Computed values

orthorhombic intermetallic TiNi6Zn [Cmmm], (0 0 1) facet
functional: r²SCAN
surface energy per unit area: 2.20 J/m²

trigonal gallium tin sulfide GaSnS3 [P-31m], (2-1-11) facet
functional: r²SCAN+rVV10
surface energy per unit area: 0.29 J/m²

ZrSnO4 [Cmmm], (100) surface
functional: r²SCAN+rVV10
surface energy per unit area: 1.36 J/m²

alpha-MgPd3 [I4/mmm], (116) surface
functional: r²SCAN
surface energy per unit area: 1.53 J/m²

hexagonal intermetallic Nd5GaBi3 [P63/mcm], (11-20) facet
functional: r²SCAN+rVV10
surface energy per unit area: 1.04 J/m²

Zr7NbN8 [Fm-3m], (100) surface
functional: r²SCAN
surface energy per unit area: 1.56 J/m²

eta-CNb4Ni2, (1 1 0) facet, NM calculation
functional: r²SCAN
surface energy per unit area: 2.88 J/m²

CaZn15Be16Te32 [I-4m2], (101) surface
functional: r²SCAN
surface energy per unit area: 0.56 J/m²

8H-SZn, (11-20) facet
functional: r²SCAN+rVV10
surface energy per unit area: 0.68 J/m²

orthorhombic intermetallic Ca2Pd3 [Immm], (0 0 1) facet
functional: r²SCAN
surface energy per unit area: 0.92 J/m²

tetragonal nickel nitride Ni2N [P4/mmm], (1 1 0) facet, NM calculation
functional: r²SCAN
surface energy per unit area: 1.14 J/m²

hexagonal intermetallic LiPd [P-6m2], (11-21) facet
functional: r²SCAN
surface energy per unit area: 1.28 J/m²

monoclinic silver manganese bromide AgMnBr4 [P21/c], (1 1 1) facet
functional: r²SCAN+rVV10
surface energy per unit area: 0.25 J/m²

monoclinic molybdenum manganese boride Mo3MnB4 [Pm], (1 0 1) facet
functional: r²SCAN
surface energy per unit area: 2.96 J/m²

tetragonal scandium nickel germanide ScNi2Ge3 [I4/mmm], (1 1 6) facet, NM calculation
functional: r²SCAN
surface energy per unit area: 1.33 J/m²

orthorhombic lanthanum zinc germanide LaZn3Ge [Cmcm], (0 1 1) facet
functional: r²SCAN
surface energy per unit area: 1.04 J/m²

monoclinic F56I8SnXe7 [C2/m], (2 2 -1) facet
functional: r²SCAN+rVV10
remark: perhaps lowered by a distortion
surface energy per unit area: 0.18 J/m²

rhombohedral ordered Cd0.8Zn0.2O [R3m], (11-23) facet
functional: r²SCAN
surface energy per unit area: 1.02 J/m²

LiCaSb [F-43m], (111) surface
functional: r²SCAN+rVV10
remark: perhaps lowered by a distortion
surface energy per unit area: 0.61 J/m²

orthorhombic intermetallic Sc3MgIn [Cmcm], (0 0 1) facet
functional: r²SCAN+rVV10
surface energy per unit area: 1.34 J/m²

tetragonal intermetallic Ta5Ga3 [I4/mcm], (1 0 1) facet
functional: r²SCAN
surface energy per unit area: 2.40 J/m²

monoclinic hafnium tin oxide Hf3SnO8 [P2], (1 1 -1) facet
functional: r²SCAN
surface energy per unit area: 1.53 J/m²

rhombohedral samarium silver oxide SmAgO2 [R-3m], (01-12) facet
functional: r²SCAN
surface energy per unit area: 0.72 J/m²

monoclinic O5Sc2Se [P21/c], (2 1 -1) facet
functional: r²SCAN
surface energy per unit area: 0.77 J/m²

tetragonal yttrium nickel rhodium boride YNiRh2B [P4/mmm], (2 1 2) facet, NM calculation
functional: r²SCAN
surface energy per unit area: 2.27 J/m²

MgPd2Sb [Fm-3m], (331) surface
functional: r²SCAN+rVV10
remark: perhaps lowered by a distortion
surface energy per unit area: 1.10 J/m²

hexagonal intermetallic ScCuSn [P63mc], (0001) facet
functional: r²SCAN
surface energy per unit area: 1.55 J/m²

orthorhombic yttrium mercury selenide Y4HgSe2 [Cmcm], (0 2 3) facet
functional: r²SCAN+rVV10
surface energy per unit area: 1.05 J/m²

rhombohedral intermetallic Mg4NiRh3 [R-3m], (11-23) facet, NM calculation
functional: r²SCAN
surface energy per unit area: 1.84 J/m²

Zr5TaSi4 [P4/m], (210) surface
functional: r²SCAN+rVV10
surface energy per unit area: 2.50 J/m²

tetragonal calcium lanthanum tin nitride Ca2LaSnN [P4/mmm], (0 0 1) facet
functional: r²SCAN+rVV10
surface energy per unit area: 1.08 J/m²

triclinic barium hafnium ruthenium oxide BaHf7RuO16 [P1], (0 0 1) facet
functional: r²SCAN
remark: may be polar
surface energy per unit area: 1.25 J/m²